Calculated properties

* Hf$_{2}$Ge (space group #140), substitutional beryllium impurity at the germanium site, 1 in 8: DFT (r2SCAN) density of states N(E) averaged over approximately E$_{F}$ ± 0.4 eV 0.543 states/eV per atom
* Fe$_{4}$MnSi$_{7}$ (space group #139), middle pair: r2SCAN-L density of states N(E) averaged over approximately E$_{F}$ ± 0.4 eV 0.375 states/eV per atom, spin polarization P close to the Fermi level 25.96 %, net magnetic moment of the simulation cell (spin only) 8.137 μB, largest atomic spin magnetic moment 3.356 μB
* TaWSi (space group Pnma): MS0 density of states N(E) averaged over approximately E$_{F}$ ± 0.4 eV 0.584 states/eV per atom
* ordered SnS$_{0.75}$Se$_{0.5}$Te$_{0.75}$ (space group #156), neutral sulfur-on-tin antisite (site 2 of 4), 36-atom cell: rVV10 density of states N(E) averaged over approximately E$_{F}$ ± 0.4 eV 0.359 states/eV per atom
* Mg$_{2}$RhNiSb$_{2}$ (space group #15): OFR2 density of states N(E) averaged over approximately E$_{F}$ ± 0.4 eV 0.577 states/eV per atom
* A15 trimolybdenum silicide, substitutional tantalum impurity at the molybdenum site, 1 in 24: hybrid DFT (HSE06) density of states N(E) averaged over approximately E$_{F}$ ± 0.4 eV 0.383 states/eV per atom
* Au$_{2}$CuSn (space group #160), substitutional zinc impurity at the gold site (11-fold site), 12.5% Zn: hybrid DFT (HSE06) density of states N(E) averaged over approximately E$_{F}$ ± 0.4 eV 0.282 states/eV per atom
* Mn$_{3}$FeSi$_{4}$ (space group #146): DFT (LDA) density of states N(E) averaged over approximately E$_{F}$ ± 0.4 eV 0.979 states/eV per atom, spin polarization P close to the Fermi level -12.09 %, largest atomic spin magnetic moment 0.670 μB
* NbWS$_{4}$ (space group #160), neutral tungsten-on-niobium antisite (site 2 of 2), 36-atom cell: r2SCAN+D3(BJ) density of states N(E) averaged over approximately E$_{F}$ ± 0.4 eV 0.324 states/eV per atom
* Pd$_{13}$In$_{3}$ (space group #38), substitutional gallium impurity at the indium site (next to 1 In and 11 Pd), 1 in 6: r2SCAN+D3(BJ) density of states N(E) averaged over approximately E$_{F}$ ± 0.4 eV 0.757 states/eV per atom
* PtAu$_{3}$ (space group #25), neutral gold vacancy (site 1 of 3), 32-atom cell: r2SCAN+rVV10 density of states N(E) averaged over approximately E$_{F}$ ± 0.4 eV 0.415 states/eV per atom
* PdAl$_{2}$ (space group #225), substitutional lithium impurity at the aluminum site, 1 in 32: optB86b-vdW (remark: doubtful) density of states N(E) averaged over approximately E$_{F}$ ± 0.4 eV 0.362 states/eV per atom
* ordered Sn$_{0.5}$Ge$_{2.5}$C (space group #8): HISS density of states N(E) averaged over approximately E$_{F}$ ± 0.4 eV 0.008 states/eV per atom
* MnFeNi$_{6}$ (space group #123): DFT-PBEsol density of states N(E) averaged over approximately E$_{F}$ ± 0.4 eV 0.862 states/eV per atom, spin polarization P close to the Fermi level -15.54 %, largest atomic spin magnetic moment 3.205 μB
* V$_{3}$Ni (space group #223), substitutional manganese impurity at the nickel site, 1 in 8: r2SCAN+rVV10 density of states N(E) averaged over approximately E$_{F}$ ± 0.4 eV 1.142 states/eV per atom
* NbSe2 (space group P63/mmc), N substituting for Se (site 1 of 2), 12.5% N: rVV10 density of states N(E) averaged over approximately E$_{F}$ ± 0.4 eV 0.529 states/eV per atom
* Ag5Au3Al6 (space group Amm2): WC density of states N(E) averaged over approximately E$_{F}$ ± 0.4 eV 0.227 states/eV per atom
* Rh$_{5}$Ge$_{2}$Si (space group #55): r2SCAN+D3(BJ) density of states N(E) averaged over approximately E$_{F}$ ± 0.4 eV 0.486 states/eV per atom
* Co$_{7}$Ni$_{2}$AgCu$_{2}$ (space group #8): DFT (r2SCAN) density of states N(E) averaged over approximately E$_{F}$ ± 0.4 eV 0.801 states/eV per atom, spin polarization P close to the Fermi level -65.30 %, largest atomic spin magnetic moment 2.021 μB
* ordered Ta$_{0.5}$Nb$_{0.5}$SiP (space group #99): DFT-PBEsol density of states N(E) averaged over approximately E$_{F}$ ± 0.4 eV 0.220 states/eV per atom
* CaAuGa$_{6}$ (space group #123): HISS density of states N(E) averaged over approximately E$_{F}$ ± 0.4 eV 0.232 states/eV per atom
* La$_{4}$SnAsS$_{2}$ (space group #10), substitutional silicon impurity at the arsenic site, 1 in 4: hybrid DFT (HSE06) density of states N(E) averaged over approximately E$_{F}$ ± 0.4 eV 0.246 states/eV per atom
* V2Te3, sheet: DFT-PBEsol density of states N(E) averaged over approximately E$_{F}$ ± 0.4 eV 0.650 states/eV per atom
* YCu$_{4}$ (space group #69), substitutional scandium impurity at the yttrium site, 1 in 6: hybrid DFT (HSE06) density of states N(E) averaged over approximately E$_{F}$ ± 0.4 eV 0.375 states/eV per atom
* MAX-phase Ti$_{2}$GaN, substitutional tin impurity at the titanium site, 1 in 16: DFT (LDA) density of states N(E) averaged over approximately E$_{F}$ ± 0.4 eV 0.447 states/eV per atom
* Ti$_{3}$Se$_{4}$ (space group #176): OFR2 density of states N(E) averaged over approximately E$_{F}$ ± 0.4 eV 0.631 states/eV per atom
* A15 trivanadium silicide, substitutional chromium impurity at the vanadium site, 8.33% Cr: DFT (r2SCAN) (remark: doubtful: the cells may differ in a second way, such as a distortion that only some of them made, so their differences needn't come from the stated change) density of states N(E) averaged over approximately E$_{F}$ ± 0.4 eV 1.103 states/eV per atom
* calcium nickel nitride (CaNiN) (space group #131), substitutional palladium impurity at the nickel site, 25% Pd: hybrid DFT (HSE06) density of states N(E) averaged over approximately E$_{F}$ ± 0.4 eV 0.373 states/eV per atom
* Ba3Zn4Si4 (space group Immm), neutral Si-on-Zn antisite (4-fold site), 33-atom cell: optPBE-vdW density of states N(E) averaged over approximately E$_{F}$ ± 0.4 eV 0.375 states/eV per atom
* Ca$_{4}$LaSe$_{5}$ (space group #139): DFT (r2SCAN) density of states N(E) averaged over approximately E$_{F}$ ± 0.4 eV 0.189 states/eV per atom
* HfNbV$_{2}$C$_{4}$ (space group #160), substitutional boron impurity at the carbon site (site 8 of 8), 12.5% B: hybrid DFT (HSE06) density of states N(E) averaged over approximately E$_{F}$ ± 0.4 eV 0.297 states/eV per atom
* InSb-IV (space group Cmcm): DFT (r2SCAN) density of states N(E) averaged over approximately E$_{F}$ ± 0.4 eV 0.339 states/eV per atom